Compound; Symmetry; experiment; Theory; ε_elec from r2SCAN
Rb5Li4CuMg2Zn3TeS9; Imm2; -; r2SCAN; 4.18
K6Li4Ba5Mg5H30; R-3m; -; r2SCAN; 3.57
Ca3B2N4; Pm-3m; -; r2SCAN; 4.05
dry ice (CO2); -; -; r2SCAN; 2.02
Sb2TeS2; R3m; -; r2SCAN; 20.53
LiAgCu2HfTe2S2; Cmm2; -; r2SCAN; 6.54
RbAlW2O8; P-3m1; -; r2SCAN; 2.74
In3AsSe6; P-1; -; r2SCAN; 8.67
defect chalcopyrite CdGa2S4; I-4; electronic permittivity 6.2 (along c, 300 K); r2SCAN; 5.43
CsAgZrTe2S; P21/m; -; r2SCAN; 8.32
Rb2Cr2O7; C2/c; -; r2SCAN; 2.77
Na8HgTe4; P4/mmm; -; r2SCAN; 5.11
SnV4O12; P-1; -; r2SCAN; 5.34
RaAg2SiSe4; I222; -; r2SCAN; 6.34
TbAgSe2; Pnma; -; r2SCAN; 7.25
NdAlO3 perovskite; R-3c; -; r2SCAN; 4.24
zinc-blende AlAs; F-43m; electronic permittivity 8.16 (zincblende); r2SCAN; 8.20
Li4Sr4Ga3AlN8; P-1; -; r2SCAN; 5.48
NaTlCd2Te4; I-42m; -; r2SCAN; 7.78
MgIn10Se10S6; R-3m; -; r2SCAN; 8.07
Sr3SiO5; I4/mcm; -; r2SCAN; 3.26
CuGaSiTe4; I-4; -; r2SCAN; 10.19
Ga5Al3GeO14; Cm; -; r2SCAN; 3.41
LiAgF4; Cmc21; -; r2SCAN; 3.03
Sr2Ta2O7; Cmc21; -; r2SCAN; 4.12
Zr2O3(TeO3); P21; -; r2SCAN; 4.97
zavaritskite (BiOF); -; -; r2SCAN; 4.57
Zn3Se2S; Cc; -; r2SCAN; 6.07
ScSeBr; Pmmn; -; r2SCAN; 5.80
Ca2BN2H; Pnma; -; r2SCAN; 3.83
InAl3Sb4; Pmn21; -; r2SCAN; 10.81
β-TaON; P21/c; -; r2SCAN; 7.90